| formula | space group | case | theory | remark | CQ(⁴⁷Ti) [MHz] |
|---|---|---|---|---|---|
| rutile TiO2 | P4_2/mnm, no. 136 | F–F complex (F(O)–F(O)), charge 0, spin 1, about C2 symmetry, nucleus: Ti with 6 O at 1.87 to 2.03 Å, 2.87 Å from the atom with the most spin, mean of 2 alike | DD-PBE0 on HSE06 geometries | not checked against measurements | 22.8 |